{"compound": "B20 PtAl", "space_group": "P213", "method": "DFT (PBEsol)", "cell volume per atom [Å3/atom]": 14.4}
{"compound": "CaAlSi", "space_group": "P-6m2", "method": "r2SCAN meta-GGA", "cell volume per atom [Å3/atom]": 22.3}
{"compound": "Th4NbMoC4", "space_group": "Cm", "method": "r2SCAN meta-GGA", "cell volume per atom [Å3/atom]": 19.0}
{"compound": "Li2ZnIn2", "space_group": "I41/amd", "method": "r2SCAN meta-GGA", "cell volume per atom [Å3/atom]": 20.1}